| Formula | Space group | Case | Functional | Result |
|---|---|---|---|---|
| monoclinic ordered Ta₀.₂₅Nb₀.₇₅As₀.₅P₀.₅ | C2, monoclinic | (001)-plane biaxial strain: +1.5% | PET-OMat-S (machine-learned potential) | V/N 17 A^3/atom |
| cubic CoFe₇ | Fm-3m, cubic | - | TM | magnetic moment per atom 2.5 Bohr magnetons per atom |